Simulation summary

Al3InAs4(100) surface [I4/mmm], t_film = 5.4 Å
functional: PBEsol
electronic DOS in a window of about ±0.2 eV centered on the Fermi energy: 0.455 states/eV per atom

InAg3 [P-6m2]
functional: PBE
remark: doubtful
electronic DOS in a window of about ±0.2 eV centered on the Fermi energy: 0.311 states/eV per atom
mean Fermi speed: 9.513 10⁵ m/s

WGe2 [I4/mmm]
functional: PBE
electronic DOS in a window of about ±0.2 eV centered on the Fermi energy: 0.272 states/eV per atom
mean Fermi speed: 4.660 10⁵ m/s

IrNbSi(100) surface [Pnma], t_film = 6.4 Å
functional: PBEsol
electronic DOS in a window of about ±0.2 eV centered on the Fermi energy: 0.528 states/eV per atom

rutile RhO2(100) surface, t_film = 11.2 Å
functional: LDA
electronic DOS in a window of about ±0.2 eV centered on the Fermi energy: 0.831 states/eV per atom

NbAlN2 [P-3m1]
functional: PBEsol
electronic DOS in a window of about ±0.2 eV centered on the Fermi energy: 0.278 states/eV per atom

Sn4Cu3Au(10-10) surface [P-3m1], t_film = 7.4 Å
functional: PBEsol
electronic DOS in a window of about ±0.2 eV centered on the Fermi energy: 0.540 states/eV per atom

TiZrHfN3(010) surface [Imm2], t_film = 6.7 Å
functional: PBEsol
electronic DOS in a window of about ±0.2 eV centered on the Fermi energy: 0.346 states/eV per atom

NbS2 [R-3m], two-dimensional structure, number of layers: 1
functional: PBE+D3(BJ)
electronic DOS in a window of about ±0.2 eV centered on the Fermi energy: 0.600 states/eV per atom

MoSi3C4 [P3m1]
functional: WC
electronic DOS in a window of about ±0.2 eV centered on the Fermi energy: 0.173 states/eV per atom

CdAu2Ca, slab cut parallel to the (110) plane, roughly 7 Å in thickness, outermost Ca sites occupied by Mg
functional: optB86b-vdW
remark: doubtful
electronic DOS in a window of about ±0.2 eV centered on the Fermi energy: 0.350 states/eV per atom

Al6CoIr5(010) surface [Cmmm], t_film = 12.7 Å
functional: LDA
electronic DOS in a window of about ±0.2 eV centered on the Fermi energy: 0.336 states/eV per atom
maximum spin magnetic moment on a single atom: 0.000 Bohr magnetons